Calculated properties

[DFT (PBEsol)] magnesium gallium telluride MgGa₂Te₄ [#82]: elastic modulus C44 = 23.64 GPa, ν (Hill average) = 0.271, vL (polycrystal) = 3.120 km s⁻¹, polycrystalline shear wave velocity = 1.750 km s⁻¹, elastic-constant Debye temperature TD = 183.8 K, harmonic average of the effective mass of holes over crystal directions = 0.273 m₀
[PET-MAD-S 1.6 (machine-learned potential)] HfV5W2 [I4/mmm]: elastic modulus C44 = 39.60 GPa, ν (Hill average) = 0.378, vL (polycrystal) = 4.598 km s⁻¹, polycrystalline shear wave velocity = 2.034 km s⁻¹, elastic-constant Debye temperature TD = 276.8 K
[HSE06 hybrid DFT] HfAgZn2 [Fm-3m]: elastic modulus C44 = 59.91 GPa, ν (Hill average) = 0.334, vL (polycrystal) = 3.923 km s⁻¹, polycrystalline shear wave velocity = 1.960 km s⁻¹, elastic-constant Debye temperature TD = 255.8 K
[PET-OMat-S (machine-learned potential)] intermetallic TaPd₂Al [#123]: elastic modulus C44 = 104.2 GPa, ν (Hill average) = 0.317, vL (polycrystal) = 4.903 km s⁻¹, polycrystalline shear wave velocity = 2.540 km s⁻¹, elastic-constant Debye temperature TD = 340.6 K